- BO2Rb [R-3c, #167]: DFT-r2SCAN total magnetic moment per atom 0.0 μB per atom